Computed values

At the r²SCAN on r²SCAN+rVV10 geometries level, one H2O molecule in bond-switch-generated a-SiO$_{2}$ of normal density (closest guest–host pair H···O at 1.80 Å, in one cell's bottleneck, bounded by a ring of 7 Si plus 7 O and centred 2.33 Å from the nearest atom of the glass without the guest) (remark: not checked against measurements; the glass is a bond-switching model) shows a permeation barrier (highest point on the lowest-barrier path through the glass, relative to the free gas) of 0.47 eV and a percolation barrier for diffusion through the glass, measured from the deepest site of 0.87 eV.

According to PBE0-D3(BJ) on r²SCAN+rVV10 geometries, one He atom in amorphous phosphosilicate with a 1:8 phosphorus-to-silicon atom ratio (represented by Si$_{32}$P$_{4}$O$_{74}$) (at one supercell's bottleneck, ringed by 9 Si, 1 P and 10 O atoms and centred 2.14 Å from the nearest atom of the empty host, with a closest He–O contact of 2.33 Å) (remark: not checked against measurements; the glass is a bond-switching model) has a permeation barrier (highest point on the lowest-barrier path through the glass, relative to the free gas) of 0.18 eV and a percolation barrier for diffusion through the glass, measured from the deepest site of 0.23 eV.

According to PBE0-D3(BJ) on r²SCAN+rVV10 geometries, one CO2 molecule in amorphous SiOCN (hydrogen content 11 at.%, cell composition Si$_{40}$O$_{40}$N$_{18}$C$_{10}$H$_{14}$) (at one cell's bottleneck, in a ring of 8 Si, 1 C, 1 N and 6 O atoms, centred 1.93 Å from the nearest atom of the undisturbed glass, closest contact O to O 2.40 Å) (remark: not checked against measurements; the glass is a bond-switching model; for the intact gas, which may also react with the glass) has a permeation barrier (highest point on the lowest-barrier path through the glass, relative to the free gas) of 1.78 eV and a percolation barrier for diffusion through the glass, measured from the deepest site of 2.27 eV.

At the rev-vdW-DF2 on r²SCAN+rVV10 geometries level, one CH4 molecule in amorphous silicon oxycarbide with 9% C and no H (modelled as Si42C10O64) (at one cell's bottleneck, in a ring of 7 Si and 7 O atoms, centred 2.31 Å from the nearest atom of the undisturbed glass, closest contact H to O 2.12 Å) (remark: not checked against measurements; the glass is a bond-switching model) shows a permeation barrier (highest point on the lowest-barrier path through the glass, relative to the free gas) of 1.47 eV and a percolation barrier for diffusion through the glass, measured from the deepest site of 1.83 eV.

According to rev-vdW-DF2 on r²SCAN+rVV10 geometries, one H2 molecule in Si$_{27}$C$_{18}$O$_{45}$H$_{54}$ model of organosilicate glass (SiCOH) with a methyl-to-silicon ratio of 2:3 (at the migration bottleneck of one glass model, centred 1.9 Å from the nearest atom before gas insertion, tightest contact 2.34 Å from guest H to host H) (remark: not checked against measurements; the glass is a bond-switching model) has a permeation barrier (highest point on the lowest-barrier path through the glass, relative to the free gas) of 0.01 eV and a percolation barrier for diffusion through the glass, measured from the deepest site of 0.15 eV.

At the r²SCAN on r²SCAN+rVV10 geometries level, one Kr atom in a-Si$_{4}$O$_{5}$N$_{2}$ (at one supercell's bottleneck, ringed by 8 Si, 3 N and 5 O atoms and centred 1.86 Å from the nearest atom of the empty host, with a closest Kr–O contact of 2.57 Å) (remark: not checked against measurements; a learned potential made the glass) shows a permeation barrier (highest point on the lowest-barrier path through the glass, relative to the free gas) of 2.21 eV and a percolation barrier for diffusion through the glass, measured from the deepest site of 1.86 eV.